Simulation summary

tetragonal yttrium scandium gallium nitride (Y2ScGaN4) [P4mm] by r2SCAN0 → calculated E_g 2.41 eV
ordered W0.5Mo0.5S2, two-dimensional (2D) nanosheet, lattice parameters set to WMoSe4 values by DFT (PBEsol) → mean nearest-neighbour distance 2.420 angstrom, thickness between the outermost atoms 3.044 angstrom, avg. NN distance at the S site (3 neighbors) 2.424 angstrom
InSnTe2 [P4/mmm], -0.5% biaxial strain in the (001) plane by MACE-MPA-0 (machine-learned potential) → energy difference ΔE with respect to the unstrained lattice 0.429 meV/atom, average of the two in-plane principal stresses (tension taken as positive) -0.435 GPa
α-Ta5Si3 [I4/mcm] by DFT (PBE) → calculated E_g 0.00 eV; vs experiment: band gap 0 eV (metallic, no gap)